formula & space group & system & functional & result \\
\hline
tetragonal GeHg$_{2}$Se$_{4}$ & I$\bar{4}$ & p-type conduction & HSE06+SOC & Seebeck coefficient (1e+18 cm⁻³ doping, 900 K) 683 uV/K; Seebeck coefficient (1e+19 cm⁻³ doping, 900 K) 490 uV/K; Seebeck coefficient (1e+20 cm⁻³ doping, 900 K) 300 uV/K; Seebeck coefficient (1e+21 cm⁻³ doping, 900 K) 147 uV/K \\
triclinic K$_{4}$Nb$_{2}$O$_{23}$Si$_{8}$ & P$\bar{1}$ & - & r2SCAN meta-GGA & highest longitudinal-optic (LO) polar mode frequency 1209 cm-1 \\
tetragonal ordered Mg$_{0.25}$Zn$_{0.75}$S & I$\bar{4}$2m & - & r2SCAN meta-GGA & mean on-site force constant Φ$_{ii}$ of Mg 121 N/m; mean on-site force constant Φ$_{ii}$ of Zn 109 N/m; mean on-site force constant Φ$_{ii}$ of S 149 N/m \\
Ba2PrRuO6 & C2/m, monoclinic & - & r2SCAN and HSE06 & highest longitudinal-optic (LO) polar mode frequency 706 cm-1 \\